First-principles data

Zr3Pd4Bi2Sb2 (I-42m) was studied in r2SCAN meta-GGA, where its in-plane (ab) electron effective mass equals 0.87 m_0 and its electron effective mass me* along the c direction equals 0.52 m_0.

NiTe2 (Pa-3) was studied in r2SCAN meta-GGA, where its plasma frequency equals 1.36 eV, its square root of the mean-square Fermi velocity equals 3.34 ×10⁵ m/s and its ρλ equals 97.7 ×10⁻¹⁶ Ω m².